Calculated properties

* ordered In$_{0.6}$Al$_{0.4}$Sb$_{0.8}$As$_{0.2}$ [Imm2]: r2SCAN isotropic shear modulus μ (Hill approximation) 27.14 GPa, VRH-averaged elastic modulus E 69.18 GPa, ν$_H$ 0.274, Vickers hardness H$_V$ from an empirical formula 4.098 GPa, longitudinal wave speed c$_L$ in a polycrystal 4.142 km s⁻¹
* TaCo [P4/mmm]: SevenNet-l3i5 (machine-learned potential) (remark: doubtful: it relaxed to a cell whose proportions differ from the given one's by over 8%) isotropic shear modulus μ (Hill approximation) 27.70 GPa, VRH-averaged elastic modulus E 79.81 GPa, elastic tensor component C$_{11}$ 230.9 GPa, elastic tensor component C$_{12}$ 222.0 GPa, elastic tensor component C$_{13}$ 202.9 GPa, elastic tensor component C$_{33}$ 312.1 GPa
* FeSi2 [Fm-3m]: MACE-MPA-0 (machine-learned potential) isotropic shear modulus μ (Hill approximation) 22.58 GPa, VRH-averaged elastic modulus E 64.41 GPa, relative total energy (Cmce phase taken as zero) 104.0 meV atom⁻¹, ν$_H$ 0.426, longitudinal wave speed c$_L$ in a polycrystal 6.096 km s⁻¹, aggregate shear-wave velocity V$_S$ 2.183 km s⁻¹ [lab value: FeSi2 (Cmce): Young's modulus 205 GPa]
* CrAg$_4$ [P$\bar{1}$]: PET-OMat-S (machine-learned potential) isotropic shear modulus μ (Hill approximation) 29.00 GPa, VRH-averaged elastic modulus E 77.51 GPa, max. Γ phonon freq. (computed cell) 180.1 cm-1, ν$_H$ 0.337, longitudinal wave speed c$_L$ in a polycrystal 3.576 km s⁻¹, aggregate shear-wave velocity V$_S$ 1.776 km s⁻¹
* Co$_7$Ni [Fm$\bar{3}$m]: EAM (force field) isotropic shear modulus μ (Hill approximation) 63.36 GPa, VRH-averaged elastic modulus E 169.8 GPa, elastic tensor component C$_{11}$ 218.0 GPa, elastic tensor component C$_{12}$ 156.7 GPa, elastic tensor component C$_{44}$ 102.5 GPa, ν$_H$ 0.340
* ordered Mg$_{0.5}$Hg$_{0.5}$S [C2/c]: MACE-MPA-0+D3(BJ) (machine-learned potential) isotropic shear modulus μ (Hill approximation) 19.85 GPa, VRH-averaged elastic modulus E 51.33 GPa, ν$_H$ 0.293, longitudinal wave speed c$_L$ in a polycrystal 3.465 km s⁻¹, aggregate shear-wave velocity V$_S$ 1.874 km s⁻¹, θ$_D$ from the mean sound velocity 224.9 K
* HgZn5STe3Se2 [Pm]: PET-OMat-S (machine-learned potential) isotropic shear modulus μ (Hill approximation) 21.66 GPa, VRH-averaged elastic modulus E 56.31 GPa, ν$_H$ 0.300, longitudinal wave speed c$_L$ in a polycrystal 3.666 km s⁻¹, aggregate shear-wave velocity V$_S$ 1.960 km s⁻¹, θ$_D$ from the mean sound velocity 217.2 K
* Li$_2$BaCrO$_4$ [I$\bar{4}$2m], fixed Li$_2$SrCrO$_4$ cell: SevenNet-l3i5 (machine-learned potential) isotropic shear modulus μ (Hill approximation) 32.77 GPa, VRH-averaged elastic modulus E 89.31 GPa, elastic tensor component C$_{11}$ 160.4 GPa, elastic tensor component C$_{12}$ 75.89 GPa, elastic tensor component C$_{13}$ 86.44 GPa, elastic tensor component C$_{33}$ 158.7 GPa
* La$_2$Fe$_{17}$ [R$\bar{3}$m]: MACE-MPA-0 (machine-learned potential) isotropic shear modulus μ (Hill approximation) 50.74 GPa, VRH-averaged elastic modulus E 132.9 GPa, elastic tensor component C$_{11}$ 184.1 GPa, elastic tensor component C$_{12}$ 85.70 GPa, elastic tensor component C$_{13}$ 80.93 GPa, elastic tensor component C$_{33}$ 181.3 GPa
* Sc$_4$TiTe$_3$ [Pm$\bar{3}$m]: MACE-MPA-0 (machine-learned potential) isotropic shear modulus μ (Hill approximation) 12.28 GPa, VRH-averaged elastic modulus E 34.45 GPa, elastic tensor component C$_{11}$ 131.2 GPa, elastic tensor component C$_{12}$ 22.63 GPa, elastic tensor component C$_{44}$ 1.27 GPa, ν$_H$ 0.402
* Hf2Co2Cu [P4/mbm], on the lattice of Hf2Co2Au: PET-OMat-S (machine-learned potential) isotropic shear modulus μ (Hill approximation) 36.51 GPa, VRH-averaged elastic modulus E 99.52 GPa, elastic tensor component C$_{11}$ 148.7 GPa, elastic tensor component C$_{12}$ 92.45 GPa, elastic tensor component C$_{13}$ 114.5 GPa, elastic tensor component C$_{33}$ 159.0 GPa
* CsUAuS$_3$ [Cmcm]: PET-OMat-S (machine-learned potential) isotropic shear modulus μ (Hill approximation) 17.27 GPa, VRH-averaged elastic modulus E 43.08 GPa, ν$_H$ 0.247, longitudinal wave speed c$_L$ in a polycrystal 2.806 km s⁻¹, aggregate shear-wave velocity V$_S$ 1.627 km s⁻¹, θ$_D$ from the mean sound velocity 176.7 K
* MgTiO$_3$ [R32], R32 ordered phase, 12% dissimilar pairs: MACE-MPA-0 (machine-learned potential) isotropic shear modulus μ (Hill approximation) 38.90 GPa, VRH-averaged elastic modulus E 103.5 GPa, max. Γ phonon freq. (computed cell) 699.5 cm-1, configurational energy relative to the ordered R$\bar{3}$ structure containing 25% unlike pairs 174.8 meV atom⁻¹, ν$_H$ 0.330, longitudinal wave speed c$_L$ in a polycrystal 6.553 km s⁻¹ [lab value: MgTiO3 (ilmenite structure, R-3): longitudinal speed of sound 8.38 km/s (polycrystal)]
* Ga$_5$InN$_6$ [Pmm2]: r2SCAN isotropic shear modulus μ (Hill approximation) 99.13 GPa, VRH-averaged elastic modulus E 252.2 GPa, ν$_H$ 0.272, Vickers hardness H$_V$ from an empirical formula 14.97 GPa, longitudinal wave speed c$_L$ in a polycrystal 7.098 km s⁻¹
* YGa$_3$N$_4$ [Pmm2]: r2SCAN isotropic shear modulus μ (Hill approximation) 61.03 GPa, VRH-averaged elastic modulus E 162.7 GPa, ν$_H$ 0.333, longitudinal wave speed c$_L$ in a polycrystal 6.540 km s⁻¹, aggregate shear-wave velocity V$_S$ 3.273 km s⁻¹
* ordered Sn$_{1.5}$Si$_{0.5}$Pb [P3m1]: PET-OMAD-S (machine-learned potential) isotropic shear modulus μ (Hill approximation) 14.06 GPa, VRH-averaged elastic modulus E 37.60 GPa, elastic tensor component C$_{11}$ 58.93 GPa, elastic tensor component C$_{12}$ 27.73 GPa, elastic tensor component C$_{13}$ 26.88 GPa, elastic tensor component C$_{33}$ 65.95 GPa
* TlIn$_4$I$_5$ [R$\bar{3}$m]: PET-OMat-S (machine-learned potential) isotropic shear modulus μ (Hill approximation) 4.96 GPa, VRH-averaged elastic modulus E 13.24 GPa, elastic tensor component C$_{11}$ 19.98 GPa, elastic tensor component C$_{12}$ 7.97 GPa, elastic tensor component C$_{13}$ 11.97 GPa, elastic tensor component C$_{33}$ 16.13 GPa
* Hg$_3$Zn$_4$S$_3$Te$_4$ [R3m]: Stillinger-Weber (force field) isotropic shear modulus μ (Hill approximation) 22.20 GPa, VRH-averaged elastic modulus E 60.25 GPa, elastic tensor component C$_{11}$ 106.2 GPa, elastic tensor component C$_{12}$ 57.95 GPa, elastic tensor component C$_{13}$ 51.06 GPa, elastic tensor component C$_{33}$ 101.1 GPa
* C$_6$H$_6$N$_2$OTe$_2$ [P2$_1$]: rVV10 isotropic shear modulus μ (Hill approximation) 4.77 GPa, VRH-averaged elastic modulus E 13.07 GPa, ν$_H$ 0.370
* MnMoP$_2$ [P6$_3$/mmc]: PET-OMat-S (machine-learned potential) isotropic shear modulus μ (Hill approximation) 107.9 GPa, VRH-averaged elastic modulus E 266.4 GPa, elastic tensor component C$_{11}$ 232.9 GPa, elastic tensor component C$_{12}$ 77.47 GPa, elastic tensor component C$_{13}$ 148.4 GPa, elastic tensor component C$_{33}$ 406.7 GPa
* SbScO3 [R3m]: MACE-MPA-0 (machine-learned potential) isotropic shear modulus μ (Hill approximation) 36.46 GPa, VRH-averaged elastic modulus E 95.55 GPa, ν$_H$ 0.310, longitudinal wave speed c$_L$ in a polycrystal 5.351 km s⁻¹, aggregate shear-wave velocity V$_S$ 2.807 km s⁻¹, θ$_D$ from the mean sound velocity 375.6 K
* Cu$_4$FeAl$_5$ [P4/mmm]: MACE-MPA-0 (machine-learned potential) isotropic shear modulus μ (Hill approximation) 43.39 GPa, VRH-averaged elastic modulus E 116.9 GPa, elastic tensor component C$_{11}$ 179.1 GPa, elastic tensor component C$_{12}$ 118.8 GPa, elastic tensor component C$_{13}$ 116.7 GPa, elastic tensor component C$_{33}$ 124.1 GPa
* ordered Cs$_{1.5}$Rb$_{0.5}$S [P$\bar{4}$m2]: LDA isotropic shear modulus μ (Hill approximation) 5.50 GPa, VRH-averaged elastic modulus E 15.17 GPa, elastic tensor component C$_{11}$ 28.39 GPa, elastic tensor component C$_{12}$ 19.75 GPa, elastic tensor component C$_{13}$ 14.48 GPa
* V$_2$PdCu [P4/mmm]: PET-OMat-S (machine-learned potential) isotropic shear modulus μ (Hill approximation) 69.32 GPa, VRH-averaged elastic modulus E 184.1 GPa, elastic tensor component C$_{11}$ 227.4 GPa, elastic tensor component C$_{12}$ 183.7 GPa, elastic tensor component C$_{13}$ 132.5 GPa, elastic tensor component C$_{33}$ 257.0 GPa